Calculated properties

DFT-r2SCAN predicts that the (010) surface of MgZn3O4 (P21/m) (7.5 Å film) has a specific surface energy of 1.93 J/m².
HISS predicts that rock-salt ThN(001) surface (#225) (15.4 Å film) (remark: doubtful: it includes the strain energy of another functional's geometry) has a specific surface energy of 1.30 J/m².
DFT-PBEsol predicts that the (11-20) surface of HgZn2Te3 (P3m1) (6.6 Å film) has a specific surface energy of 0.27 J/m².
EAM (force field) gives intermetallic FePd₂Ni₆(010) surface (#12) (7.1 Å film) a specific surface energy of 1.71 J/m².
DFT-r2SCAN gives the (11-20) surface of HgZn3STe3 (P3m1) (8.5 Å film) a specific surface energy of 0.11 J/m².
WC predicts that the (010) surface of RhPd5 (Cmmm) (17.4 Å film) (remark: doubtful: it includes the strain energy of another functional's geometry) has a specific surface energy of 1.84 J/m².
DFT (LDA) gives a (101̄0) slab of Sc₆PtTe₂ (scandium platinum telluride) (#189) (13.4 Å film) (remark: doubtful: it includes the strain energy of another functional's geometry) a specific surface energy of 1.07 J/m².
SevenNet-l3i5 (machine-learned potential) gives intermetallic AgCu₈(0001) surface (#148) (12.5 Å film) a specific surface energy of 1.37 J/m².
DFT-r2SCAN gives the (010) surface of Al3PAs2 (Imm2) (6.0 Å film) a specific surface energy of 0.94 J/m².
WC predicts that intermetallic TiNb₄(100) surface (#12) (13.4 Å film) (remark: doubtful: it includes the strain energy of another functional's geometry) has a specific surface energy of 2.59 J/m².
r2SCAN+SOC gives a (100) slab of V₃PtN (vanadium platinum nitride) (#12) (4.4 Å film) (remark: doubtful: it includes the strain energy of another functional's geometry) a specific surface energy of 2.67 J/m².
optPBE-vdW gives AgYSSe(001) surface (#4) (13.0 Å film) a specific surface energy of 0.59 J/m².
DFT-r2SCAN predicts that a (100) slab of BaMg₂Ge₂ (barium magnesium germanide) (#139) (6.9 Å film) has a specific surface energy of 0.97 J/m².
DFT-HSE06 predicts that intermetallic BaPtIn₂(110) surface (#63) (8.4 Å film) (remark: doubtful: it includes the strain energy of another functional's geometry) has a specific surface energy of 0.78 J/m².
DFT-r2SCAN gives a (101) slab of Cu₄As (copper arsenide) (#87) (9.3 Å film) (remark: doubtful: it includes the strain energy of another functional's geometry) a specific surface energy of 1.09 J/m².
DFT-r2SCAN gives a (101̄0) slab of TiCrAs (titanium chromium arsenide) (#189) (22.7 Å film) (remark: doubtful) a specific surface energy of 1.65 J/m².
DFT-PBEsol predicts that a (110) slab of HfNiGe (hafnium nickel germanide) (#216) (10.2 Å film) has a specific surface energy of 2.42 J/m².
HSE12s gives a (100) slab of MnPt₇Si₂ (manganese platinum silicide) (#139) (3.9 Å film) (remark: not the ground state; doubtful: it includes the strain energy of another functional's geometry) a specific surface energy of 1.86 J/m².
SCAN+rVV10 gives ordered MgZr₀.₅Ti₀.₅(110) surface (#99) (10.5 Å film) (remark: doubtful: it includes the strain energy of another functional's geometry) a specific surface energy of 1.50 J/m².
HSE12 gives a (100) slab of AgCl (silver chloride) (#136) (3.5 Å film) (remark: doubtful: it includes the strain energy of another functional's geometry) a specific surface energy of 0.07 J/m².
optB86b-vdW gives a (101̄0) slab of Fe₃As (iron arsenide) (#194) (8.7 Å film) (remark: doubtful: it includes the strain energy of another functional's geometry) a specific surface energy of 1.13 J/m².
MEAM (force field) gives intermetallic V₂Pd₃(110) surface (#139) (3.8 Å film) a specific surface energy of 2.23 J/m².
DFT-r2SCAN gives InPO₄(100) surface (#82) (7.8 Å film) (remark: doubtful: it includes the strain energy of another functional's geometry) a specific surface energy of 0.37 J/m².
r2SCAN+rVV10 predicts that a (010) slab of HfCoSi (hafnium cobalt silicide) (#62) (9.5 Å film) has a specific surface energy of 2.96 J/m².